Simulation summary

At the HSE level, Co on the Ti site (CoTi) in antiferrodistortive strontium titanate (+1 charge state, S = 1, near-C1 symmetry) (remark: a lower, rearranged state exists; some of the distortion may be the host's own) shows a net spin on all the Co atoms of 1.79 electrons, a net spin on all the O atoms of 0.20 electrons, a net spin on all the Sr atoms of 0.02 electrons and a net spin on all the Ti atoms of 0.00 electrons.